Formula, Symmetry, Theory, Result
NaY2PaS6, R3, r2SCAN+rVV10, mean Bader basin volume (Na) 9.5 Å³; mean Bader basin volume (Y) 14.8 Å³; mean Bader basin volume (Pa) 18.8 Å³; mean Bader basin volume (S) 32.6 Å³
Rb3LiPa2Te6, C2/m, r2SCAN+rVV10, mean Bader basin volume (Rb) 29.9 Å³; mean Bader basin volume (Li) 4.7 Å³; mean Bader basin volume (Pa) 23.6 Å³; mean Bader basin volume (Te) 51.6 Å³
V4MnAl, C2/m, r2SCAN, mean Bader basin volume (V) 13.0 Å³; mean Bader basin volume (Mn) 16.1 Å³; mean Bader basin volume (Al) 12.9 Å³
CaLa2O2, I4/mmm, r2SCAN+rVV10, mean Bader basin volume (Ca) 61.2 Å³; mean Bader basin volume (La) 29.4 Å³; mean Bader basin volume (O) 15.1 Å³